Computed values

Ni2CuAl5 (R3m), (11-20) surface, 6.9 Å film / HSE03 (remark: doubtful: it includes the strain energy of another functional's geometry) / surface energy: 1.3 J/m²